Calculations on a short-circuited Ir(111)/Hf0.5Zr0.5O2(111)/Ir(111) capacitor with the film in the ferroelectric Pca2_1 phase (6 cation planes thick, ordered alloy, fcc Ir strained to fit the film, abrupt single-domain model, polarization counted from cubic fluorite, with 1/2 O added and 1/2 H added for each outermost cation at its top interface, polarized toward the top interface) with PBEsol with a finer k-mesh on r²SCAN+rVV10 geometries (remark: not checked against measurements; includes any change in the interface's reconstruction) yield an uncorrected OH incorporation energy at the interface, relative to the stoichiometric interface and to O2 and H2 at 0 K of -2.65 eV per OH added.
With RPBE on r²SCAN+rVV10 geometries, we obtain for a shorted capacitor of polar (Pca21) ZrO2 (001) between W(110) electrodes (8 cation planes thick, bcc W strained to fit the film, abrupt single-domain model, polarization counted from cubic fluorite, with 1/2 O added and 1/2 H added for each outermost cation at its top interface, polarized toward the top interface) (remark: not checked against measurements; includes any change in the interface's reconstruction) an uncorrected OH incorporation energy at the interface, relative to the stoichiometric interface and to O2 and H2 at 0 K of -3.35 eV per OH added.